First-principles data

Rh(111) (clean surface), ordered monolayer of the carboxylic acid C7HF5O2 (R-COOH → RCOO* + ½ H2, R = pentafluorophenyl); optB88-vdW on rev-vdW-DF2 geometries (remark: not checked against measurements; a small difference, which magnifies errors); reaction energy per additional molecule as coverage goes from 2.68 to 3.22 nm⁻² (negative if favourable) -2.3 eV; reaction energy per additional molecule as coverage goes from 3.22 to 4.02 nm⁻² (negative if favourable) -2.3 eV